Calculated properties

Crystal  Space group  Case  Theory  Remark  Result
beta-beryllia  -  (110)-oriented surface, 8.2 Å film  DFT-PBEsol  doubtful: the cell's symmetry or starting geometry may have kept it from a lower structure  surface energy 3.9 J/m²
Mg2CaSb2  P-3m1  (10-11)-oriented surface, 7.1 Å film  DFT-PBE  -  ionization energy 5.0 eV